[HSE06] Mo4CoP [I422]: formation energy = -0.10 eV per atom